{"compound": "surface of amorphous HfO2, initially bare, with 0.8 HBr per nm² added", "system": "recoil ejection of OH from the surface, 8.44 eV center-of-mass recoil of OH along the outward normal, with its O atom 1.17 Å below the highest atom and 2 O-Hf bonds to the substrate, cell area 1.19 nm², T = 0 K, one trajectory", "method": "r2SCAN molecular dynamics", "remark": "a learned potential made the glass", "max. OH restoring force [eV/Å]": 3.58, "distance risen by the OH when the restoring force peaks [Å]": 0.89, "θ of ejected OH (from the normal, on clearing the surface) [degrees]": 45, "lateral center-of-mass kinetic energy of OH upon detachment from the surface [eV]": 0.63, "E_kin (rot. + vib.) of the outgoing OH as it escapes the surface [eV]": 0.20, "lattice kinetic energy as the departing OH clears the slab [eV]": 0.37}